Simulation summary

Ca2FeGaO5 (Pnma), (010) surface, ending in half a plane of O over Ca, from the bulk band edges
functional: r2SCAN+U
electron affinity (EA): 2.39 eV

Bi2Se3 (bismuth(III) selenide) (P21/m, no. 11), (100)-oriented surface, terminated by Se over BiSe, from the bulk band edges
functional: hybrid DFT (HSE06)
electron affinity (EA): 4.44 eV

Y4N2Te2Se (010) (C2/m, no. 12), terminated by Y4N2Te2Se over Y4N2Te2Se, from the bulk band edges
functional: hybrid DFT (HSE06)
electron affinity (EA): 3.04 eV

Cs2In2Te6O16 (010) (P-1, no. 2), terminated by Te over O, from the bulk band edges
functional: hybrid DFT (HSE06)
electron affinity (EA): 2.08 eV

SnSr2 (101) (Pnma, no. 62), terminated by Sn over Sr, from the bulk band edges
functional: hybrid DFT (HSE06)
electron affinity (EA): 2.48 eV

ErLaS3 (001) (P21/m, no. 11), terminated by La over S, from the bulk band edges
functional: hybrid DFT (HSE06)
remark: 4f levels left out
electron affinity (EA): 3.56 eV

Sc3BiS6 (100) (P21/m, no. 11), terminated by S over Sc, S and S, from the bulk band edges
functional: DFT (r2SCAN)
electron affinity (EA): 3.80 eV

TaYbSr2O6 (10-1) (P21/c, no. 14), terminated by O over O and O, from the bulk band edges
functional: DFT (r2SCAN)
electron affinity (EA): 4.59 eV

Ba5CaTe6 (C2/m), (10-1) surface, ending in Te over Ba5CaTe4, from the bulk band edges
functional: r2SCAN+rVV10
electron affinity (EA): 2.68 eV

scheelite lanthanum niobate (001), terminated by 2 O over LaNb, from the bulk band edges
functional: hybrid DFT (HSE06)
electron affinity (EA): 2.29 eV

CuLuO2 (11-20) (R-3m, no. 166), terminated by CuLuO2 over CuLuO2, from the bulk band edges
functional: hybrid DFT (HSE06)
electron affinity (EA): 0.97 eV

ordered Sr0.75Ca0.25O (010) (Cmmm, no. 65), terminated by SrCaO2 over Sr2O2, from the bulk band edges
functional: hybrid DFT (HSE06)
electron affinity (EA): 0.06 eV

C20H26O16Zn2 (001) (P-1, no. 2), terminated by 2 H over O, from the bulk band edges
functional: r2SCAN+rVV10
electron affinity (EA): 3.19 eV

Ba2Sb2O2Se3 (C2/m), (20-1) surface, ending in Se over Sb, from the bulk band edges
functional: r2SCAN+rVV10
electron affinity (EA): 3.34 eV

pyrite-type iron diselenide (100), terminated by Se over Fe, from the bulk band edges
functional: hybrid DFT (HSE06)
electron affinity (EA): 4.43 eV

MgBeTe2 (I-42d), (101) surface, ending in half a plane of Te over Mg, from the bulk band edges
functional: hybrid DFT (HSE06)
electron affinity (EA): 3.58 eV